Simulation summary

the bcc Mo(001) / 45.3 O atoms per nm² / bcc Mo(001) junction, listed from the bottom up, close-packed rows parallel by r2SCAN (remark: an idealized interface; a lower electronic state may exist; a lower structure may exist) -> areal Bader charge density of the O -50.5 e/nm²